Simulation summary

According to r²SCAN-D4//ωB97X-D3(BJ), neutral loss of SiHCl2 on electron ionization of gaseous Si2HCl5 (products: SiCl3⁺ + SiHCl2 + 2 e⁻) (parent molecule: pentachlorodisilane) (remark: not checked against measurements) has a minimum energy thermochemically required for the reaction at 0 K of 10.96 eV.

At the B2GP-PLYP-D3(BJ)//ωB97X-D3(BJ) level, the gas-phase dissociative electron attachment e⁻ + Mo(CO)4(CNMe) → Mo(CO)3(CNMe)⁻ + CO (CNMe: methyl isocyanide) (remark: not checked against measurements) shows a minimum energy thermochemically required for the reaction at 0 K of 0.46 eV.

At the ωB97M-V//ωB97X-D3(BJ) level, the dipolar dissociation (DD) channel e⁻ + GaH2(AsH3) → H⁻ + [GaH(AsH3)]⁺ + e⁻ (gas phase) (remark: not checked against measurements) shows a minimum energy thermochemically required for the reaction at 0 K of 8.45 eV.

At the r²SCAN-D4//ωB97X-D3(BJ) level, the gas-phase dissociative ionization e⁻ + Si(CH2Ph)F3 → Si(CH2Ph)F2 + F⁺ + 2 e⁻ (remark: not checked against measurements) shows a minimum energy thermochemically required for the reaction at 0 K of 24.36 eV.

At the PBE0-D3(BJ)//ωB97X-D3(BJ) level, the gas-phase dissociative ionization e⁻ + disilazane → SiH3NH + SiH3⁺ + 2 e⁻ (remark: not checked against measurements) shows a minimum energy thermochemically required for the reaction at 0 K of 12.65 eV.

According to r²SCAN-D4//ωB97X-D3(BJ), the dipolar dissociation (DD) channel e⁻ + TaHCl → H⁻ + [TaCl]⁺ + e⁻ (gas phase) (remark: not checked against measurements; a ground state's spin is unsure) has a minimum energy thermochemically required for the reaction at 0 K of 9.65 eV.

At the CCSD(T)//ωB97X-D3(BJ) level, the gas-phase dissociative electron attachment e⁻ + hmds → (CH3)2SiNSi(CH3)3⁻ + CH3 (parent molecule: bis(trimethylsilyl)aminyl radical) (remark: not checked against measurements) shows a minimum energy thermochemically required for the reaction at 0 K of 0.97 eV.

According to PBE0-D3(BJ)//ωB97X-D3(BJ), the gas-phase dissociative electron attachment e⁻ + CrH2 → CrH⁻ + H (remark: not checked against measurements; a ground state's spin is unsure) has a minimum energy thermochemically required for the reaction at 0 K of 1.59 eV.